DFT results

AlGaTeSSe (space group Pc), +3.38% shear strain between [100] and [010]
functional: B1WC
calculated Eg^dir: 2.787 eV

C6H8N2O2 (space group P21/c, #14), pressure: 1 GPa
functional: r²SCAN+D3(BJ)
calculated Eg^dir: 2.439 eV

Ga1 In7 S4 Se4 (space group P3m1, #156), uniaxial strain ε = -0.75% along [0001]
functional: HSE06+D3
calculated Eg^dir: 1.412 eV

MgZn3Hg2Te6 (space group C2), +0.8% biaxial strain in the (001) plane
functional: PBEsol
calculated Eg^dir: 0.562 eV

C5H4N2O3S2 (space group P-1, #2), pressure: 0.5 GPa
functional: HSE12s
calculated Eg^dir: 3.247 eV

C2 N2 O2 Sn1 (space group P-1, #2)
functional: LDA
calculated Eg^dir: 3.447 eV

C4H4TlI3N2 (space group P-1), +0.75% uniaxial strain along [010]
functional: PBE0+SOC
calculated Eg^dir: 3.449 eV

Cd4 Hg1 Mg1 Se4 Te2 (space group Pmm2, #25)
functional: mTASK
calculated Eg^dir: 1.524 eV

Na2LiPSe4 (space group I-4)
functional: PBEsol
calculated Eg^dir: 1.306 eV

Ca2 O8 Sn1 Ti2 (space group C2/m, #12)
functional: HSE06
calculated Eg^dir: 4.891 eV
mh* (harmonic average over directions): 2.394 m_0

Mg3Hg2Se5 (space group I-4m2), -0.75% biaxial strain in the (001) plane
functional: LDA
calculated Eg^dir: 0.636 eV

Hf2 S7 Se1 Zr2 (space group Cm, #8), pressure: 2 GPa
functional: HSE06
calculated Eg^dir: 0.999 eV